- BiCaBaF [P4/nmm]: BEEF-vdW energy of formation -2.04 eV/atom